Crystal & Space group & Case & Theory & Result \\
\hline
Fe2Co3Ni3 & P-4m2 & - & MEAM (force field) & shear modulus (Hill average) 84.18 GPa; Young's modulus (Hill average) 221.5 GPa; elastic constant C11 280.3 GPa; elastic constant C12 163.9 GPa; elastic constant C13 159.0 GPa; elastic constant C33 279.1 GPa \\
Bi2Te3 & - & sheet, +1.5% biaxial strain in its plane & HSE06+D4 & electron affinity 4.62 eV \\